DFT results

According to transition-state theory on r2SCAN+rVV10, a single Ru adatom on Cu(111) with Si in a quarter of its top layer (remark: not checked against measurements; a lower route may have been missed; functionals disagree on its spin; the added element's arrangement is assumed) has a per-path rate constant for hopping in the lowest-barrier direction at 25 °C of 0.00026 s⁻¹, a per-path rate constant for hopping in the lowest-barrier direction at 100 °C of 0.47 s⁻¹, a per-path rate constant for hopping in the lowest-barrier direction at 250 °C of 2500 s⁻¹ and a per-path rate constant for hopping in the lowest-barrier direction at 400 °C of 280000 s⁻¹.